Al4GaInP2Sb4 in #8 by hybrid DFT (HSE06) -> compression modulus 62 GPa
In2ZrBr6 in R-3 by DD-r2SCANH -> theoretical band-gap energy 3.4 eV
Au2Ca2Ba in #139, Cd_Au center, 1 in 10 by SevenNet-0 (machine-learned potential) -> ΔE_sub 0.9 eV
Zr8N3O2 in #12 by r2SCAN+SOC -> average DOS within approximately ±0.4 eV of the Fermi level 0.478 states/eV per atom
In2ScNaCl6 in #146, Cd_In center (site 2 of 2), 1 in 8 by HISS -> theoretical electronic gap between occupied and empty levels 1.825 eV, total spin magnetic moment of the cell 1 μB, maximum local spin moment 0.515 μB
Ti3Pd2 in P4/mmm, (110) surface, 8.0 Å film by DFT (PBEsol) (remark: doubtful: two programs disagree under PBEsol) -> maximum local spin moment 0.000 μB
AlFe6Si5 (001) surface in #71, 11.7 Å film by DFT (r2SCAN) (remark: doubtful: the cells may be in different spin or electronic states, so their differences needn't come from the stated change) -> E_vac − EF 4.9 eV
CdLiBO3 (110) surface in #2, 13.1 Å film by GAM -> valence band maximum below the vacuum level 5.1 eV
half-Heusler ZrPdGe in F-43m, Sc substituting for Zr, 1 in 8 by DFT (r2SCAN) -> ΔE_sub 0.1 eV
ZrOTe in #129, I_Te center, 1 in 8 by r2SCAN+D3(BJ) (remark: doubtful) -> total spin magnetic moment of the cell 0.110 μB, maximum local spin moment 0.017 μB
MgSc4C2S in P-6m2 by DFT (r2SCAN) -> average DOS within approximately ±0.2 eV of the Fermi level 0.467 states/eV per atom
PtRu3GeSi3, film with its surfaces parallel to the (110) planes, about 11 Å thick, with V for the outermost Si by DFT (PBEsol) -> ⟨dNN⟩ 2.451 Å, out-of-plane distance between the outermost atoms 9.171 Å, distance from a substituted site to the nearest host atom in the film 2.496 Å